Relaxed structures from a DFT study of interstitial Li at the B core of the 30° Shockley partial in BAs (F-43m)

They can include metastable forms and reference structures, such as a clean host or a free molecule. Learned potentials proposed many of the starting structures, and made any amorphous part.

The defect in the perfect supercell (As288B288Li, charge -1), relaxed in r2SCAN:
577
Lattice="17.5808 -16.5754 0 17.5808 16.5754 0 0 0 13.5337" pbc="T T T"
As 17.584 -14.503 -0.001
B 19.536 -13.814 0
As 13.674 -11.74 -0.001
As 19.535 -11.742 0.001
B 15.628 -11.05 -0.001
B 21.488 -11.053 0.002
As 15.627 -8.978 0
As 21.485 -8.981 0.003
B 11.72 -8.288 -0.001
B 17.58 -8.288 0.002
B 23.44 -8.294 0.005
As 11.72 -6.217 0
As 17.579 -6.216 0.002
As 23.431 -6.22 0.004
B 7.814 -5.526 -0.001
B 13.673 -5.526 0.001
B 19.532 -5.525 0.003
B 25.385 -5.537 0.016
As 7.814 -3.455 0
As 13.673 -3.455 0.001
As 19.528 -3.452 0.003
As 31.278 -3.453 0.009
B 3.91 -2.764 -0.001
B 9.767 -2.765 0
B 15.625 -2.763 0.002
B 21.48 -2.758 0.004
B 27.355 -2.751 0.011
As 3.909 -0.692 -0.001
As 9.768 -0.693 0.001
As 15.626 -0.691 0.002
As 21.481 -0.686 0.001
As 27.348 -0.68 -0.001
As 33.215 -0.688 -0.001
B 5.862 -0.003 0
B 11.721 -0.003 0.002
B 17.578 0.001 0.001
B 23.433 0.005 0.001
B 29.306 0.002 -0.001
As 5.861 2.068 0.002
As 11.722 2.068 0.002
As 17.579 2.072 0
As 23.437 2.077 -0.001
B 7.815 2.756 0.002
B 13.674 2.76 0.002
B 19.531 2.764 -0.001
As 7.814 4.827 0.004
As 13.675 4.832 0.002
As 19.533 4.836 -0.001
B 9.77 5.508 0.006
B 15.628 5.524 0
As 9.775 7.575 0.014
As 15.629 7.596 -0.001
B 11.724 8.281 0.001
As 11.728 10.354 0.006
B 15.644 13.815 0
As 25.337 -3.414 0.093
B 16.606 -13.812 1.69
As 16.604 -11.741 1.692
As 22.464 -11.743 1.694
B 12.697 -11.05 1.69
B 18.558 -11.051 1.693
As 12.697 -8.979 1.691
As 18.556 -8.979 1.694
As 24.417 -8.983 1.696
B 8.79 -8.288 1.69
B 14.65 -8.288 1.692
B 20.51 -8.289 1.695
As 8.79 -6.216 1.691
As 14.649 -6.217 1.693
As 20.506 -6.217 1.695
As 26.374 -6.221 1.701
B 10.744 -5.527 1.691
B 16.602 -5.526 1.694
B 22.459 -5.526 1.698
B 28.326 -5.527 1.693
As 4.885 -3.454 1.691
As 10.744 -3.455 1.692
As 16.6 -3.454 1.694
As 22.439 -3.452 1.704
As 28.33 -3.455 1.698
B 6.838 -2.764 1.691
B 12.696 -2.765 1.693
B 18.552 -2.761 1.694
B 30.283 -2.759 1.69
As 0.98 -0.69 1.691
As 6.838 -0.693 1.692
As 12.697 -0.693 1.693
As 18.553 -0.689 1.693
As 24.408 -0.669 1.701
As 30.281 -0.688 1.69
B 2.933 -0.001 1.691
B 8.791 -0.003 1.693
B 14.649 -0.001 1.693
B 20.505 0.003 1.693
B 26.369 0.004 1.693
B 32.235 0.001 1.69
As 2.932 2.071 1.692
As 8.792 2.068 1.694
As 14.65 2.07 1.693
As 20.508 2.075 1.691
As 26.369 2.076 1.69
As 32.233 2.073 1.69
B 4.885 2.76 1.693
B 10.746 2.756 1.695
B 16.603 2.763 1.692
B 22.46 2.766 1.69
B 28.324 2.764 1.69
As 10.747 4.825 1.697
As 16.604 4.834 1.692
As 22.462 4.838 1.69
As 28.324 4.836 1.69
B 6.838 5.521 1.695
B 12.699 5.521 1.694
B 18.557 5.526 1.69
B 24.416 5.526 1.689
As 12.7 7.593 1.694
As 18.558 7.598 1.69
As 24.417 7.598 1.69
B 8.79 8.28 1.696
B 14.653 8.286 1.691
B 20.511 8.289 1.689
As 14.655 10.358 1.692
As 20.512 10.36 1.69
B 22.465 11.05 1.69
B 16.608 11.05 1.69
As 16.613 13.122 1.692
B 18.564 13.813 1.691
B 24.376 -2.735 1.753
As 17.582 -14.503 3.382
B 19.536 -13.813 3.383
As 13.674 -11.741 3.382
As 19.535 -11.742 3.384
B 15.628 -11.051 3.383
B 21.488 -11.052 3.385
As 9.767 -8.978 3.382
As 15.627 -8.979 3.384
As 21.487 -8.98 3.386
B 11.72 -8.288 3.383
B 17.58 -8.288 3.385
B 23.44 -8.29 3.387
As 11.72 -6.217 3.383
As 17.578 -6.216 3.386
As 23.438 -6.218 3.388
B 7.814 -5.526 3.382
B 13.673 -5.526 3.384
B 19.53 -5.525 3.387
B 25.389 -5.526 3.388
As 7.815 -3.454 3.383
As 13.672 -3.455 3.384
As 19.523 -3.452 3.388
As 25.393 -3.452 3.4
As 31.259 -3.453 3.382
B 3.91 -2.763 3.382
B 9.768 -2.765 3.384
B 15.624 -2.763 3.385
B 21.472 -2.758 3.392
B 27.346 -2.758 3.384
As 3.909 -0.691 3.383
As 9.768 -0.693 3.385
As 15.625 -0.691 3.385
As 21.479 -0.686 3.386
As 27.348 -0.687 3.383
As 33.211 -0.69 3.381
B 0.003 0 3.382
B 5.862 -0.002 3.384
B 11.721 -0.004 3.385
B 17.577 0.001 3.384
B 23.43 0.012 3.389
B 29.302 0.002 3.381
As 5.862 2.07 3.385
As 11.722 2.067 3.386
As 17.578 2.073 3.384
As 23.436 2.081 3.384
As 29.302 2.073 3.381
B 7.815 2.759 3.386
B 13.674 2.76 3.385
B 19.531 2.765 3.383
B 25.392 2.766 3.382
B 31.256 2.763 3.381
As 7.815 4.831 3.386
As 13.675 4.832 3.385
As 19.533 4.836 3.382
As 25.393 4.837 3.381
B 9.768 5.521 3.386
B 15.628 5.524 3.384
B 21.485 5.528 3.381
B 27.347 5.526 3.381
As 9.769 7.593 3.387
As 15.629 7.596 3.383
As 21.487 7.599 3.381
B 11.721 8.285 3.384
B 17.582 8.288 3.382
B 23.441 8.288 3.381
As 11.723 10.358 3.385
As 17.583 10.359 3.382
As 23.442 10.36 3.382
B 13.676 11.05 3.382
B 19.536 11.05 3.381
As 19.538 13.122 3.382
B 15.632 13.814 3.381
B 16.605 -13.813 5.074
As 16.604 -11.741 5.075
As 22.465 -11.742 5.077
B 12.697 -11.05 5.074
B 18.558 -11.051 5.076
As 12.697 -8.978 5.074
As 18.556 -8.979 5.077
As 24.418 -8.981 5.078
B 8.79 -8.288 5.073
B 14.65 -8.289 5.075
B 20.51 -8.288 5.077
As 8.79 -6.216 5.074
As 14.649 -6.217 5.076
As 20.507 -6.216 5.078
As 26.372 -6.218 5.077
B 10.744 -5.527 5.075
B 16.602 -5.526 5.077
B 22.46 -5.525 5.077
B 28.325 -5.525 5.075
As 4.886 -3.454 5.074
As 10.744 -3.455 5.076
As 16.598 -3.454 5.077
As 22.456 -3.452 5.077
As 28.327 -3.453 5.073
B 6.839 -2.764 5.074
B 12.697 -2.765 5.077
B 18.548 -2.761 5.077
B 24.408 -2.756 5.075
B 30.28 -2.761 5.072
As 0.979 -0.69 5.073
As 6.838 -0.692 5.075
As 12.697 -0.694 5.077
As 18.552 -0.689 5.076
As 24.414 -0.683 5.074
As 30.28 -0.689 5.072
B 2.932 -0.001 5.074
B 8.792 -0.003 5.076
B 14.649 -0.001 5.077
B 20.503 0.005 5.075
B 26.369 0.004 5.072
B 32.233 0.001 5.072
As 2.932 2.071 5.075
As 8.792 2.069 5.077
As 14.65 2.07 5.077
As 20.506 2.076 5.074
As 26.37 2.076 5.072
As 32.233 2.073 5.073
B 4.885 2.761 5.076
B 10.745 2.759 5.077
B 16.603 2.762 5.076
B 22.459 2.77 5.073
B 28.324 2.764 5.072
As 10.745 4.831 5.077
As 16.604 4.834 5.075
As 22.461 4.84 5.073
As 28.324 4.836 5.073
B 6.838 5.522 5.078
B 12.698 5.523 5.076
B 18.557 5.526 5.074
B 24.416 5.527 5.073
As 12.699 7.595 5.076
As 18.558 7.598 5.073
As 24.417 7.598 5.073
B 8.79 8.285 5.077
B 14.652 8.287 5.074
B 20.511 8.289 5.073
As 14.653 10.359 5.073
As 20.512 10.36 5.073
B 22.466 11.05 5.073
B 16.606 11.05 5.073
As 16.608 13.122 5.072
B 18.561 13.813 5.073
As 17.583 -14.503 6.765
B 19.536 -13.813 6.766
As 13.674 -11.741 6.765
As 19.535 -11.741 6.768
B 15.628 -11.05 6.766
B 21.488 -11.051 6.768
As 9.767 -8.978 6.765
As 15.627 -8.979 6.767
As 21.487 -8.98 6.769
B 11.72 -8.288 6.766
B 17.58 -8.288 6.768
B 23.44 -8.289 6.768
As 11.72 -6.217 6.767
As 17.578 -6.216 6.769
As 23.438 -6.217 6.767
B 7.814 -5.526 6.766
B 13.673 -5.526 6.768
B 19.53 -5.524 6.768
B 25.39 -5.525 6.765
As 7.815 -3.455 6.766
As 13.672 -3.455 6.769
As 19.524 -3.452 6.766
As 25.393 -3.452 6.75
As 31.26 -3.453 6.762
B 3.91 -2.763 6.765
B 9.768 -2.765 6.767
B 15.624 -2.763 6.769
B 21.472 -2.757 6.761
B 27.347 -2.757 6.762
As 3.909 -0.691 6.766
As 9.768 -0.693 6.768
As 15.625 -0.691 6.769
As 21.48 -0.685 6.765
As 27.348 -0.686 6.762
As 33.212 -0.69 6.763
B 0.003 0 6.764
B 5.862 -0.002 6.767
B 11.721 -0.004 6.768
B 17.577 0.001 6.768
B 23.431 0.013 6.758
B 29.302 0.002 6.763
As 5.862 2.07 6.768
As 11.722 2.068 6.768
As 17.578 2.073 6.767
As 23.436 2.082 6.762
As 29.302 2.074 6.763
B 7.815 2.76 6.768
B 13.674 2.76 6.768
B 19.531 2.765 6.766
B 25.392 2.766 6.763
B 31.256 2.763 6.764
As 7.815 4.831 6.768
As 13.675 4.832 6.767
As 19.533 4.837 6.766
As 25.393 4.837 6.764
B 9.768 5.521 6.768
B 15.628 5.525 6.767
B 21.486 5.528 6.765
B 27.347 5.526 6.764
As 9.769 7.593 6.767
As 15.629 7.596 6.766
As 21.487 7.599 6.765
B 11.722 8.286 6.767
B 17.582 8.288 6.765
B 23.441 8.288 6.765
As 11.724 10.358 6.765
As 17.583 10.359 6.764
As 23.442 10.36 6.765
B 13.677 11.05 6.765
B 19.537 11.05 6.764
As 19.539 13.122 6.763
B 15.632 13.814 6.763
As 22.441 -3.452 8.449
As 28.331 -3.454 8.449
B 24.377 -2.733 8.397
As 24.408 -0.668 8.447
B 16.606 -13.812 8.457
As 16.605 -11.741 8.458
As 22.465 -11.743 8.46
B 12.697 -11.05 8.457
B 18.558 -11.051 8.459
As 12.697 -8.978 8.458
As 18.557 -8.979 8.46
As 24.417 -8.982 8.459
B 8.79 -8.288 8.457
B 14.65 -8.288 8.459
B 20.51 -8.288 8.46
As 8.79 -6.216 8.458
As 14.649 -6.216 8.46
As 20.506 -6.216 8.46
As 26.375 -6.22 8.452
B 10.743 -5.526 8.459
B 16.602 -5.525 8.46
B 22.46 -5.525 8.457
B 28.327 -5.526 8.457
As 4.885 -3.454 8.457
As 10.743 -3.455 8.459
As 16.601 -3.454 8.461
B 6.838 -2.764 8.458
B 12.696 -2.764 8.46
B 18.553 -2.761 8.46
B 30.284 -2.759 8.454
As 0.981 -0.69 8.456
As 6.838 -0.693 8.459
As 12.697 -0.693 8.46
As 18.553 -0.689 8.46
As 30.282 -0.688 8.453
B 2.933 0 8.457
B 8.791 -0.003 8.459
B 14.649 -0.001 8.46
B 20.506 0.003 8.458
B 26.369 0.005 8.452
B 32.235 0.001 8.455
As 2.932 2.071 8.458
As 8.792 2.068 8.46
As 14.65 2.071 8.46
As 20.508 2.075 8.458
As 26.37 2.077 8.455
As 32.233 2.073 8.456
B 4.885 2.76 8.459
B 10.745 2.756 8.459
B 16.603 2.763 8.459
B 22.46 2.766 8.456
B 28.325 2.764 8.455
As 10.747 4.826 8.457
As 16.604 4.834 8.458
As 22.462 4.838 8.457
As 28.324 4.836 8.456
B 6.838 5.521 8.46
B 12.699 5.521 8.459
B 18.557 5.526 8.458
B 24.416 5.526 8.456
As 12.701 7.593 8.457
As 18.558 7.598 8.457
As 24.417 7.598 8.457
B 8.79 8.281 8.459
B 14.653 8.286 8.458
B 20.511 8.289 8.457
As 14.656 10.358 8.455
As 20.512 10.36 8.456
B 22.465 11.05 8.457
B 16.608 11.05 8.456
As 16.613 13.123 8.452
B 18.564 13.813 8.454
As 17.584 -14.502 10.149
B 19.537 -13.813 10.15
As 13.675 -11.74 10.148
B 15.628 -11.05 10.15
As 9.767 -8.978 10.149
B 11.72 -8.288 10.149
B 7.814 -5.526 10.149
B 25.386 -5.536 10.138
As 7.814 -3.455 10.15
As 31.279 -3.453 10.135
As 25.339 -3.412 10.058
B 3.91 -2.763 10.148
B 21.48 -2.758 10.149
B 27.356 -2.749 10.134
As 3.909 -0.692 10.149
As 21.481 -0.686 10.15
As 27.348 -0.679 10.146
As 33.215 -0.688 10.145
B 0.006 0.001 10.147
B 23.434 0.005 10.147
B 29.307 0.004 10.144
As 23.438 2.078 10.148
As 29.303 2.076 10.147
B 19.532 2.764 10.15
B 25.392 2.765 10.147
B 31.257 2.764 10.147
As 19.533 4.836 10.149
As 25.393 4.837 10.148
B 9.771 5.509 10.149
B 21.486 5.527 10.148
B 27.347 5.525 10.148
As 9.776 7.575 10.14
As 15.629 7.596 10.149
As 21.487 7.598 10.148
B 17.582 8.288 10.149
B 23.441 8.288 10.148
As 11.729 10.355 10.143
As 17.584 10.359 10.147
As 23.442 10.36 10.149
B 13.682 11.049 10.148
B 19.537 11.05 10.148
As 19.538 13.122 10.147
B 15.645 13.816 10.143
As 19.535 -11.742 10.151
B 21.488 -11.053 10.152
As 15.627 -8.978 10.151
As 21.485 -8.981 10.152
B 17.581 -8.288 10.152
B 23.441 -8.293 10.151
As 11.72 -6.217 10.15
As 17.579 -6.216 10.152
As 23.432 -6.22 10.151
B 13.673 -5.526 10.151
B 19.532 -5.525 10.152
As 13.673 -3.455 10.152
As 19.528 -3.452 10.152
B 9.767 -2.765 10.151
B 15.625 -2.763 10.152
As 9.768 -0.693 10.151
As 15.626 -0.691 10.152
B 5.862 -0.003 10.15
B 11.721 -0.003 10.152
B 17.578 0.001 10.151
As 5.861 2.069 10.151
As 11.722 2.068 10.152
As 17.579 2.073 10.151
B 7.815 2.756 10.152
B 13.674 2.76 10.152
As 7.814 4.827 10.151
As 13.675 4.832 10.151
B 15.628 5.524 10.15
B 11.725 8.281 10.151
B 16.609 -13.81 11.841
As 16.606 -11.739 11.841
As 22.461 -11.748 11.844
B 12.697 -11.05 11.84
B 18.559 -11.05 11.843
As 12.697 -8.978 11.841
As 18.557 -8.978 11.844
As 24.404 -8.999 11.845
B 8.79 -8.288 11.84
B 14.65 -8.288 11.842
B 20.511 -8.288 11.844
As 26.373 -6.333 11.844
As 8.79 -6.216 11.841
As 14.65 -6.216 11.843
As 20.507 -6.216 11.844
B 10.744 -5.527 11.842
B 16.603 -5.525 11.844
B 22.461 -5.525 11.845
B 28.343 -5.538 11.841
Li 26.373 -4.145 11.842
As 4.885 -3.454 11.841
As 10.744 -3.455 11.843
As 16.601 -3.454 11.844
As 22.452 -3.453 11.843
As 28.436 -3.415 11.839
B 6.838 -2.764 11.841
B 12.696 -2.764 11.843
B 18.554 -2.761 11.844
B 24.398 -2.749 11.842
B 30.355 -2.736 11.839
As 0.98 -0.691 11.84
As 6.838 -0.693 11.842
As 12.697 -0.693 11.844
As 18.554 -0.689 11.843
As 24.413 -0.679 11.841
As 30.293 -0.67 11.839
B 2.932 -0.002 11.841
B 8.791 -0.003 11.843
B 14.65 -0.001 11.844
B 20.506 0.003 11.842
B 26.369 0.003 11.839
B 32.245 0.009 11.839
As 2.931 2.07 11.842
As 8.791 2.068 11.844
As 14.65 2.07 11.843
As 20.508 2.074 11.841
As 26.37 2.076 11.839
As 32.237 2.078 11.84
B 4.884 2.757 11.843
B 10.745 2.756 11.844
B 16.603 2.762 11.843
B 22.461 2.765 11.84
B 28.325 2.764 11.839
As 10.747 4.826 11.844
As 16.604 4.834 11.842
As 22.463 4.837 11.84
As 28.324 4.836 11.84
B 6.834 5.509 11.845
B 12.699 5.521 11.843
B 18.557 5.526 11.841
B 24.416 5.526 11.84
As 12.702 7.592 11.842
As 18.558 7.597 11.84
As 24.417 7.598 11.84
B 8.792 8.206 11.844
B 14.653 8.286 11.841
B 20.511 8.288 11.84
As 14.657 10.357 11.84
As 20.512 10.36 11.84
B 22.465 11.05 11.84
B 16.609 11.05 11.839
As 16.613 13.122 11.839
B 18.563 13.813 11.839
As 9.767 -8.978 13.532
B 0.006 0.001 13.532
As 29.302 2.075 13.531
B 25.392 2.764 13.531
B 31.257 2.764 13.532
As 25.393 4.836 13.531
B 21.486 5.527 13.532
B 27.347 5.525 13.532
As 21.487 7.598 13.532
B 17.582 8.288 13.532
B 23.441 8.288 13.532
As 17.584 10.359 13.532
As 23.442 10.36 13.532
B 13.682 11.049 13.532
B 19.537 11.05 13.531
As 19.538 13.122 13.532
